DFT results

NiTi2S4 [C2/m] was studied in revPBE, where its energy of formation equals -1.12 eV/atom.
Within PET-OMat-S (machine-learned potential), TaNb2P3 [Cm] (Cm order with 50% unlike pairs) is found to have an energy of formation of -0.96 eV/atom.
CdMnO2 [Pmmm] was studied in DFT-PBE, where its energy of formation equals -1.08 eV/atom.
W2AlN3 [P3m1] was studied in r2SCAN+D3(BJ)+SOC (remark: doubtful: it includes the strain energy of another functional's geometry), where its energy of formation equals -0.55 eV/atom.
MgGeAs2 [Pna21] was studied in vdW-DF-cx, where its energy of formation equals -0.24 eV/atom.
Within PET-OMat-S+D3(BJ) (machine-learned potential), InGa2N3 [P3m1] is found to have an energy of formation of -0.36 eV/atom.
SnMo3S8 [Imm2] was studied in SevenNet-0 (machine-learned potential) (remark: doubtful: it includes the strain energy of another functional's geometry), where its energy of formation equals -0.61 eV/atom.
Within BLYP, Pd5RuGe3 [Amm2] (remark: doubtful: it includes the strain energy of another functional's geometry) is found to have an energy of formation of -0.24 eV/atom.
Within PET-MAD-S 1.6 (machine-learned potential), InGaAl4N6 [Cm] is found to have an energy of formation of -1.19 eV/atom.
Within DFT-PBEsol, MgCdZn4O6 [P2/m] is found to have an energy of formation of -1.53 eV/atom.
scheelite-type yttrium vanadate was studied in DFT-r2SCAN (remark: doubtful: it includes the strain energy of another functional's geometry), where its energy of formation equals -3.29 eV/atom.
Ti4MoN5 [R-3m] was studied in DFT-PBE (remark: doubtful: it includes the strain energy of another functional's geometry), where its energy of formation equals -1.63 eV/atom.